First-principles data

Crystal  Case  Method  Remark  Average initial-state In 1s binding energy shift of the 3 atoms coordinated by 4 O, relative to the average over all In atoms [eV]  Average initial-state In 1s binding energy shift of the 22 atoms coordinated by 5 O, relative to the average over all In atoms [eV]  Average initial-state In 1s binding energy shift of the 23 atoms coordinated by 6 O, relative to the average over all In atoms [eV]
amorphous In-Zn mixed oxide with a molar In-to-Zn ratio of 2:1  48 In atoms, quenched, defect-free, sample ID 8  r2SCAN meta-GGA  not checked against measurements; a learned potential made the glass  0.41  0.04  -0.09